DFT results

compound & space group & case & method & remark & minimum Zn-Te bond length in the Te core [angstrom] & longest Zn–Te bond length in the Te dislocation core [angstrom] & Te-Te bond length at the Te core [angstrom] \\
\hline
Te1 Zn1 & No. 216 & pure-edge Lomer dislocation with b = a/2⟨110⟩, Burgers vector 1/2⟨110⟩, line along ⟨110⟩, glide plane (001), lowest core structure found, dipole array with cores 21 Å apart & DFT-r2SCAN & not checked against measurements; the crystal between the cell's cores is strongly sheared & 2.52 & 2.92 & 2.90 \\